Calculated properties

When the (1 0 0) surface plane of Ga4AlP4As (No. 44) (7.8 Å thick) is calculated with MS2 (remark: doubtful: it includes the strain energy of another functional's geometry), the surface energy per unit area is 0.9 J/m^2.
We ran RPBE on zircon-type YVO4 (remark: doubtful: it includes the strain energy of another functional's geometry) and found that its formation energy per atom is -2.9 eV atom⁻¹.
We ran PET-OMAD-S (machine-learned potential) on WMoN2 (No. 25) (remark: without LO-TO splitting) and found that its top zone-centre optical mode is 540 cm-1.
We ran PBE on the (0 1 0) surface plane of Al2PAs (No. 8) (4.0 Å thick) and found that its IP is 5.8 eV.
When the (1 0 0) surface plane of ZrVP (No. 62) (6.6 Å thick) is calculated with r²SCAN, the near-Fermi-level density of states (DOS, window half-width ≈ 0.2 eV) is 0.658 states/eV per atom.
When Al5InPAs5 (No. 6) is calculated with WC, the electron effective mass m* is 0.36 mₑ.
We ran HSE06 on LaYO3 (No. 156) and found that its calculated width of the largest electronic gap close to EF is 5.594 eV and its calculated occupied-unoccupied gap is 5.594 eV.
When a neutral Zn vacancy (site 2 of 6) in Zn2SSe (P3m1) (36-atom cell, from the pure elements) is calculated with PET-OMat-S (machine-learned potential), the formation energy is 3.6 eV.
We ran PBEsol on Ga4Al3As7 (No. 8) and found that its a-axis lattice constant is 6.967 Å, its lattice constant b is 4.024 Å and its unit-cell edge length c is 23.09 Å.
When a slab cut parallel to the (001) plane of TeO2 (roughly 9 Å in thickness, outermost Te sites occupied by Se) is calculated with HSE06@PBE, the IP is 7.2 eV.
We ran PBEsol on the (10-10) surface of Fe2Si (P-3m1) (10.1 Å film) and found that its net spin moment is 1.0 μB per atom.
We ran PBE on NbW2 (I4/mmm) and found that its a-axis lattice constant is 3.215 Å and its unit-cell edge length c is 9.694 Å.
We ran r²SCANh on InAlN2 (No. 156) and found that its calculated band gap is 2.0 eV. When Al0.5In0.5N (alloy, wurtzite, P63mc) is measured, the optical gap is 2.56 eV (film, sputtered on sapphire, degenerate n-type 10^20-10^21 cm-3, Burstein-Moss shifted).
When ZrGe2O6 (No. 21) is calculated with PBE, the crystal density is 3.082 g/cm^3, the mean nearest-neighbour (NN) spacing is 1.787 Å, the a-axis lattice constant is 5.513 Å, the lattice constant b is 10.31 Å, the unit-cell edge length c is 6.300 Å and the average distance between Ge and its 4 nearest neighbours is 1.770 Å.
When Mo4S3TeSe4 (Pm) is calculated with LDA, the hole eff. mass (directional harmonic avg.) is 1.072 mₑ and the excess enthalpy over a mechanical mixture of Pm Mo4S3Te5 and Pm Mo4S3Se5 is 10.26 meV per atom.
We ran PBEsol on neutral K_Na in KNaI2 (No. 166) (periodic cell with 28 atoms) and found that its average outward displacement of the defect's nearest neighbors is 0.153 Å and its greatest distance moved by any host atom is 0.161 Å.